DFT results

| Compound | Space group | Method | Remark | Formation energy [eV atom⁻¹] | measured |
|---|---|---|---|---|---|
| AlPdAg$_{2}$ | F$\bar{4}$3m, #216 | r2SCAN meta-GGA | - | -0.3 | - |
| InAl$_{5}$AsSb$_{5}$ | Cm, #8 | PET-OMAD-S (machine-learned potential) | - | -0.1 | - |
| GeSi5 | P3m1 | DFT-LDA | doubtful: it includes the strain energy of another functional's geometry | 0.0 | - |
| CuGe4Se3Te2 | R3m | DFT (PBEsol) | - | -0.1 | - |
| W7Ru | P-4m2 | PET-OMat-S (machine-learned potential) | - | 0.2 | - |
| Ga$_{4}$Li$_{12}$SO$_{11}$ | Amm2, #38 | r2SCAN+rVV10 | - | -1.9 | - |
| ilmenite-type cobalt titanium trioxide | - | PBE+U | - | -2.6 | formation enthalpy = -1207 kJ/mol (298 K) |
| Ti$_{2}$BiLiO$_{6}$ | Pmm2, #25 | DFT (PBE) | - | -2.5 | - |
| NbV$_{2}$TiO$_{8}$ | C2/m, #12 | DFT (PBE) | - | -2.6 | - |
| ScAgSe$_{2}$ | I4$_{1}$/amd, #141 | PET-MAD-S 1.6 (machine-learned potential) | - | -1.3 | - |
| V$_{2}$LiNa$_{3}$O$_{7}$ | C222$_{1}$, #20 | PBE+U | - | -2.4 | - |
| Nb2AlN3 | P-6m2 | SevenNet-l3i5 (machine-learned potential) | - | -1.0 | - |